At the rVV10 level, a two-dimensional structure of SnGeBi₄Se₈ (remark: doubtful: the k-mesh, or the interpolation on it, may be too coarse) shows a vacuum work function of 5.64 eV.
At the DFT (LDA) level, a two-dimensional structure of InNbS₃ (strained -0.75% along both in-plane axes) (remark: doubtful) shows a vacuum work function of 4.52 eV.
According to DFT-PBE, a two-dimensional structure of BiNbSe₄ (uniaxially strained in-plane by -0.75%, normal to a shortest lattice vector) has a vacuum work function of 5.73 eV.
According to DFT-PBE, a sheet of TiSSe (remark: doubtful) has a vacuum work function of 5.45 eV.
At the DFT-r2SCAN level, a two-dimensional structure of Ti₄SSe₇ shows a vacuum work function of 5.45 eV.
According to DFT-PBE, a two-dimensional structure of TaWS₄ (strained +2.4% along both in-plane axes) has a vacuum work function of 5.90 eV.
According to DFT-PBEsol, a two-dimensional structure of WNBr (remark: doubtful) has a vacuum work function of 5.26 eV.
According to DFT-PBEsol, a sheet of TaWMoS6 (+2.4% biaxial strain in its plane) has a vacuum work function of 5.84 eV.
According to DFT (LDA), a two-dimensional structure of tungsten disulfide has a vacuum work function of 5.58 eV.
According to DFT (LDA), a two-dimensional structure of Mo₂ReS₅Se (strained -0.8% along both in-plane axes) (remark: doubtful) has a vacuum work function of 4.11 eV.
At the DFT-PBEsol level, a two-dimensional structure of TaWTe₄ (strained +3% along both in-plane axes) shows a vacuum work function of 4.96 eV.
According to DFT-PBE, a sheet of WReO6 (remark: doubtful) has a vacuum work function of 6.84 eV.